Computed values

compound; symmetry; method; remark; formation energy [eV per atom]
PbCs2Cl3I; I4mm, #107; r²SCAN; -; -1.8
TlLi2PO4; I-42m, #121; LDA; doubtful: it includes the strain energy of another functional's geometry; -2.3
Sn2SiGe3; P3m1, #156; PBEsol+SOC; doubtful: it includes the strain energy of another functional's geometry; 0.1
In2Cu2Sr; I4/mmm, #139; r²SCAN; -; -0.2
AlZrSc; P4/nmm, #129; GGA-PBEsol; -; -0.3
Ti2HfPb3O9; P4mm, #99; GGA-PBEsol; -; -2.4
Y3NO3; R-3m, #166; r²SCAN; -; -3.2
MgZn4Se3Te2; Cm; GGA-PBEsol; -; -0.6
antiperovskite PtMn3N; Pm-3m, #221; r²SCAN; not the ground state; -0.6
NiHfLa; P4/nmm, #129; PET-OMat-S (machine-learned potential); -; -0.3
Hf4Se3S5; P3m1, #156; HSE06+D3(BJ); -; -1.7
SrCaPt2Ga4; Amm2; OFR2; doubtful: it includes the strain energy of another functional's geometry; -0.8
MoNbTi2N4; P-6m2, #187; OFR2; -; -1.4
Ga3PAsN; Imm2, #44; GGA-PBEsol; -; -0.2
Pd3Pt3Ag2; C2/m; GGA-PBEsol; -; 0.0
ZnAgHfMg; F-43m, #216; revTPSS; -; -0.1
Zn2Mg3Cu; Amm2, #38; GGA-PBEsol; -; -0.1
Si5C3; I-42m, #121; rSCAN; doubtful: it includes the strain energy of another functional's geometry; 0.1
Cs2NiBr5; I4mm; GGA-PBEsol; -; -1.2
GaCsF4; P4/mmm, #123; r²SCAN; -; -3.0
Ga2SeTe2; R-3m; LDA; doubtful: it includes the strain energy of another functional's geometry; -0.2
NaClF; I4/mmm; SevenNet-0 (machine-learned potential); -; -1.7
SnZn2SiN4; I-4, #82; LDA; -; -0.7
HfPtGa; P-6m2; GGA-PBEsol; -; -0.9